DFT results

lithium samarium copper phosphide LiSmCu2P2 [P-3m1] / PET-OMat-S (machine-learned potential) / volume 15 A^3/atom
Zr3SiO [Cmcm] / DFT-r2SCAN / lattice parameter along the a axis 3.509 angstrom / length of lattice vector b 11.06 angstrom / c-axis lattice parameter 8.506 angstrom / crystallographic density D_x 6.396 g/cm3 / mean distance to the closest neighbouring atom 2.378 angstrom
guanajuatite (Bi2Se3), +1.5% shear strain between [010] and [001] / GFN1-xTB (tight binding) (remark: doubtful: it relaxed to a cell whose proportions differ from the given one's by over 8%) / strain energy 0.782 meV per atom / σ_shear 0.661 GPa
MnN2O2 [P-3m1] / DFT (LDA) / largest atomic spin magnetic moment 2.523 Bohr magnetons
scandium zinc aluminum oxide ScZn3AlO6 [R3m], -1.5% biaxial strain in the (11-20) plane / DFT-r2SCAN / strain energy 4.353 meV per atom / average in-plane normal stress (+ tensile, − compressive) -3.987 GPa
PbHgSeTe [P2/m] / DFT-r2SCAN / density of states within about 0.2 eV of the Fermi energy 0.226 states/eV per atom
platinum bismuth tin oxide PtBi2SnO6 [R3], on the lattice of PtIn2SnO6 / MGGAC / calculated band gap 0.0 eV
Zn8SSe2Te5 [Pmm2] / PET-OMAD-S+D3(BJ) (machine-learned potential) / lowest zone-center optical phonon frequency (negative if imaginary) 30.29 cm^-1
SiGe [P-4m2], +0.5% biaxial strain in the (100) plane / DFT-PBEsol / 50th-percentile optical transition energy 3.455 eV / strain energy 0.610 meV per atom / average in-plane normal stress (+ tensile, − compressive) 0.910 GPa
Hf4Mn intermetallic [Ibam], +0.5% biaxial strain in the (001) plane / PBEsol+DMFT / largest lasting magnetic moment of any d shell in the paramagnetic regime 0.618 Bohr magnetons / instantaneous d-shell moment (maximum over sites) 2.060 Bohr magnetons / quasi-particle mass in units of the bare band mass 1.241
magnesium tin bromide MgSn2Br6 [C2/m] / DFT-HSE06 / calculated band gap 3.3 eV
hafnium titanium zirconium oxide HfTiZr2O2 [Pm], Pm order with 62% unlike pairs / DFT-PBEsol / volume 15 A^3/atom
sodium bismuth titanium oxide NaBiTi2O6 [R3], +2.4% biaxial strain in the (0001) plane / DFT (LDA) / directionally averaged hole effective mass (harmonic mean) 7.690 mₑ
Ba2Pd3SiZn4 [C222] / DFT-r2SCAN / crystallographic density D_x 7.042 g/cm3 / mean distance to the closest neighbouring atom 2.710 angstrom / lattice parameter along the a axis 6.267 angstrom / length of lattice vector b 10.37 angstrom / c-axis lattice parameter 6.412 angstrom / mean Si-site bond distance (CN = 4) 2.520 angstrom
Sr2Sc2O5 [C2/m] / DFT-r2SCAN / directionally averaged hole effective mass (harmonic mean) 1.435 mₑ
B19 VPt, +3.6% uniaxial strain along [100], other dimensions held / DFT-r2SCAN / avg. Fermi velocity v_F 3.070 10⁵ m/s / uniaxial stress (+ tensile, − compressive) 14.11 GPa
C10H4Bi2S2 [P21/c], -1% biaxial strain in the (001) plane / r2SCAN+D3(BJ)+SOC / density of states within about 0.4 eV of the Fermi energy 0.089 states/eV per atom
hexagonal WO3 [P6/mmm], +1% biaxial strain in the (11-20) plane / PET-OMat-S (machine-learned potential) / strain energy 4.312 meV per atom / average in-plane normal stress (+ tensile, − compressive) 4.378 GPa
2H-BaNiO3, +2% biaxial strain in the (0001) plane / DFT-HSE06 (remark: doubtful) / average electron effective mass 1.48 mₑ
NiNb intermetallic [Pm-3m] / PBEsol+DMFT / largest lasting magnetic moment of any d shell in the paramagnetic regime 0.207 Bohr magnetons / instantaneous d-shell moment (maximum over sites) 1.778 Bohr magnetons / quasi-particle mass in units of the bare band mass 1.346
CrPSiO [Pmc21] / DFT-PBEsol (remark: not the ground state) / volume 16 A^3/atom
silver manganese vanadium selenide Ag3Mn3VSe8 [R-3m] / DFT-r2SCAN / compression modulus 62 GPa
CoRu5Sn6 intermetallic [C2/m], +1.2% biaxial strain in the (001) plane / DFT-HSE06 (remark: doubtful: the cell isn't fully relaxed) / volume 20 A^3/atom
nickel selenide Ni4Se [P-421c] / DFT-PBEsol / density of states within about 0.4 eV of the Fermi energy 0.931 states/eV per atom
SrMg3SnN4 [Cm] / DFT-r2SCAN / lattice parameter along the a axis 12.08 angstrom / length of lattice vector b 3.454 angstrom / c-axis lattice parameter 8.524 angstrom / crystallographic density D_x 4.383 g/cm3 / mean distance to the closest neighbouring atom 2.122 angstrom / lattice angle β of the conventional cell 134.4 degrees
barium copper arsenide BaCuAs [I41md] / MACE-MPA-0 (machine-learned potential) / G_H 29.16 GPa / Young's modulus E in the Hill approximation 71.93 GPa / stiffness matrix element C11 77.57 GPa / stiffness matrix element C12 25.42 GPa / stiffness matrix element C13 24.79 GPa / stiffness matrix element C33 102.4 GPa
C18H12AgS12 [P-1] / LAK (remark: doubtful: it includes the strain energy of another functional's geometry) / ΔE_f 0.0 eV atom⁻¹
B4NP2As [P3m1] / DFT-HSE06 / calculated band gap 0.9 eV
InGaAl8As4P6 [Pm], -1.5% biaxial strain in the (001) plane / r2SCAN50 / calculated band gap 4.1 eV
Mg3Y3RhAgCu [P-6] / PET-MAD-S 1.6 (machine-learned potential) / compression modulus 58 GPa
Fe9CoPt2 intermetallic [C2/m], +3% biaxial strain in the (001) plane / DFT-PBEsol / calculated band gap 0.0 eV
Sc3CoPt2 intermetallic [P4/mmm], +0.75% biaxial strain in the (001) plane / SCAN (remark: doubtful) / magnetic moment 0.1 μB/atom